When CsReCl6 (R-3m) (at 1 GPa) is calculated with TASK, the magnetic moment per atom is 0.25 μB/atom.
We ran LDA on CoPd (Pmma) (at 20 GPa) and found that its magnetic moment per atom is 1.06 μB/atom. As measured, CoPd (phase not stated) at ambient pressure has a saturation moment per atom of 1.16 μB.